reaction TiCl4* + Si* → TiCl3* + SiCl* on Si-terminated C49-TiSi2(021) (axes a < c < b) by harmonic transition-state theory on rev-vdW-DF2 (remark: this method missed its lab check on barriers; the barrier may be too low, as DFT didn't follow the whole path; DFT didn't follow the whole path) -> log10 of the forward rate constant in s⁻¹ (200 °C, per site at unit coverages) 8.7, log10 of the forward rate constant in s⁻¹ (300 °C, per site at unit coverages) 9.2, log10 of the forward rate constant in s⁻¹ (400 °C, per site at unit coverages) 9.5
the reaction CH3C(C)C(CH)CH3* → CH3C(C)C(C)CH3* + H* on Ru/Si-terminated CsCl-type RuSi(110) by harmonic transition-state theory on rev-vdW-DF2 (remark: this method missed its lab check on barriers) -> log10 of the forward rate constant in s⁻¹ (200 °C) 10.4, log10 of the forward rate constant in s⁻¹ (300 °C) 10.9, log10 of the forward rate constant in s⁻¹ (400 °C) 11.3, log10 of the backward rate constant in s⁻¹ (300 °C, per site at unit coverages) 9.6
Mo(CO)(NO)* dissociation into Mo(NO)* and CO* on Mo(111) by harmonic transition-state theory on RPBE//rev-vdW-DF2 -> log10 of the forward rate constant in s⁻¹ (200 °C) 6.8, log10 of the forward rate constant in s⁻¹ (300 °C) 7.8, log10 of the forward rate constant in s⁻¹ (400 °C) 8.6, log10 of the backward rate constant in s⁻¹ (300 °C, per site at unit coverages) 8.9
c-[C(CH₃)(NCH₃)N(CH₃)Si]* → SiC(CH₃)(NCH₃)₂* on Ir(111) by harmonic transition-state theory on RPBE//rev-vdW-DF2 (remark: only an estimate, as no saddle converged; further bonds break past the saddle) -> log10 of the forward rate constant in s⁻¹ (200 °C) -12.5, log10 of the forward rate constant in s⁻¹ (300 °C) -8.0, log10 of the forward rate constant in s⁻¹ (400 °C) -4.8
elementary step CH₃CH₂CH₂CH₃* + * → CH₃CH₂CH₂CH₂* + H* on RuAl(100) with Al termination by harmonic transition-state theory on r²SCAN+rVV10//rev-vdW-DF2 (remark: the same calculation in rev-vdW-DF2 missed its lab check on barriers) -> log10 of the forward rate constant in s⁻¹ (200 °C) -2.5, log10 of the forward rate constant in s⁻¹ (300 °C) 0.0, log10 of the forward rate constant in s⁻¹ (400 °C) 1.7, log10 of the backward rate constant in s⁻¹ (300 °C, per site at unit coverages) 2.7, log10 of the reaction probability per collision from the gas (300 °C) -12.4
reaction cod* + O* → cyclo[CCH2CH2CHCHCH2CH2CH]* + OH* on Ru(0001), cod: 1,5-cyclooctadiene by harmonic transition-state theory on r²SCAN+rVV10//rev-vdW-DF2 (remark: the same calculation in rev-vdW-DF2 missed its lab check on barriers) -> log10 of the forward rate constant in s⁻¹ (200 °C, per site at unit coverages) -0.1, log10 of the forward rate constant in s⁻¹ (300 °C, per site at unit coverages) 2.3, log10 of the forward rate constant in s⁻¹ (400 °C, per site at unit coverages) 4.0, log10 of the backward rate constant in s⁻¹ (300 °C, per site at unit coverages) 4.6
elementary step CH₂C(N)N* → CH₂CN* + N* at the Ni/Si-terminated (111) surface of NiSi by harmonic transition-state theory on optB88-vdW//rev-vdW-DF2 (remark: the same calculation in rev-vdW-DF2 missed its lab check on barriers) -> log10 of the forward rate constant in s⁻¹ (200 °C) 0.0, log10 of the forward rate constant in s⁻¹ (300 °C) 2.4, log10 of the forward rate constant in s⁻¹ (400 °C) 4.2, log10 of the backward rate constant in s⁻¹ (300 °C, per site at unit coverages) 1.6
CCHCHCHCHCO* dissociation into CHCHCHCHC* and CO* on Rh(111) by harmonic transition-state theory on r²SCAN+rVV10//rev-vdW-DF2 (remark: the same calculation in rev-vdW-DF2 missed its lab check on barriers; the slab's lower magnetic state isn't used) -> log10 of the forward rate constant in s⁻¹ (200 °C) 5.3, log10 of the forward rate constant in s⁻¹ (300 °C) 6.8, log10 of the forward rate constant in s⁻¹ (400 °C) 7.9, log10 of the backward rate constant in s⁻¹ (300 °C, per site at unit coverages) -0.8
BHBr(ads) → BBr(ads) + H(ads) on the W(110) surface by harmonic transition-state theory on optB88-vdW//rev-vdW-DF2 (remark: the same calculation in rev-vdW-DF2 missed its lab check on barriers) -> log10 of the forward rate constant in s⁻¹ (200 °C) 10.3, log10 of the forward rate constant in s⁻¹ (300 °C) 10.8, log10 of the forward rate constant in s⁻¹ (400 °C) 11.1, log10 of the backward rate constant in s⁻¹ (300 °C, per site at unit coverages) 9.2
the reaction Co(Cp)* → Co(cyclo[CCHCHCHCH])* + H* on Si-terminated CoSi2(111) by harmonic transition-state theory on optB88-vdW//rev-vdW-DF2 (remark: the same calculation in rev-vdW-DF2 missed its lab check on barriers) -> log10 of the forward rate constant in s⁻¹ (200 °C) -7.1, log10 of the forward rate constant in s⁻¹ (300 °C) -3.6, log10 of the forward rate constant in s⁻¹ (400 °C) -1.2, log10 of the backward rate constant in s⁻¹ (300 °C, per site at unit coverages) 0.9
elementary step CH₃N(CH₃)CH₂C* → CH₃N(CH₃)CHC* + H* at the Al/Ni-terminated (110) surface of NiAl by harmonic transition-state theory on optB88-vdW//rev-vdW-DF2 (remark: the same calculation in rev-vdW-DF2 missed its lab check on barriers) -> log10 of the forward rate constant in s⁻¹ (200 °C) 5.3, log10 of the forward rate constant in s⁻¹ (300 °C) 6.6, log10 of the forward rate constant in s⁻¹ (400 °C) 7.6, log10 of the backward rate constant in s⁻¹ (300 °C, per site at unit coverages) 6.2
CH₂NC* decomposition to CH₂* + CN* on an Si-terminated IrSi(011) slab with axes labelled so that b < a < c by harmonic transition-state theory on RPBE//rev-vdW-DF2 -> log10 of the forward rate constant in s⁻¹ (200 °C) -0.4, log10 of the forward rate constant in s⁻¹ (300 °C) 2.2, log10 of the forward rate constant in s⁻¹ (400 °C) 4.1, log10 of the backward rate constant in s⁻¹ (300 °C, per site at unit coverages) 4.3
surface step Al(C₂H₅)₂* + IrF₆* → Al(C₂H₅)₂F* + IrF₅* on the Al/Ir-terminated (110) face of IrAl by harmonic transition-state theory on RPBE//rev-vdW-DF2 (remark: the surface itself rearranges) -> log10 of the forward rate constant in s⁻¹ (200 °C, per site at unit coverages) 13.0, log10 of the forward rate constant in s⁻¹ (300 °C, per site at unit coverages) 13.1, log10 of the forward rate constant in s⁻¹ (400 °C, per site at unit coverages) 13.1
the reaction Ti(C2H5)I3* + H* → TiI3* + C2H6* on Al-terminated γ-TiAl(110) by harmonic transition-state theory on optB88-vdW//rev-vdW-DF2 (remark: the same calculation in rev-vdW-DF2 missed its lab check on barriers; a much lower path may exist) -> log10 of the forward rate constant in s⁻¹ (200 °C, per site at unit coverages) -2.1, log10 of the forward rate constant in s⁻¹ (300 °C, per site at unit coverages) 0.6, log10 of the forward rate constant in s⁻¹ (400 °C, per site at unit coverages) 2.5, log10 of the backward rate constant in s⁻¹ (300 °C, per site at unit coverages) -1.8
reaction CN* → C* + N* on Mo/Si-terminated tetragonal MoSi2(110) by harmonic transition-state theory on optB88-vdW//rev-vdW-DF2 (remark: the same calculation in rev-vdW-DF2 missed its lab check on barriers) -> log10 of the forward rate constant in s⁻¹ (200 °C) -1.4, log10 of the forward rate constant in s⁻¹ (300 °C) 1.0, log10 of the forward rate constant in s⁻¹ (400 °C) 2.8, log10 of the backward rate constant in s⁻¹ (300 °C, per site at unit coverages) -10.8
CH₃CH(CH₂)NC(CH₃)NC(CH₂)CH₂* dissociation into CH₃C(N)NC(CH₂)CH₂* and CH₃CHCH₂* on Cu(111) by harmonic transition-state theory on optB88-vdW//rev-vdW-DF2 (remark: the same calculation in rev-vdW-DF2 missed its lab check on barriers) -> log10 of the forward rate constant in s⁻¹ (200 °C) 0.6, log10 of the forward rate constant in s⁻¹ (300 °C) 2.9, log10 of the forward rate constant in s⁻¹ (400 °C) 4.6, log10 of the backward rate constant in s⁻¹ (300 °C, per site at unit coverages) 4.8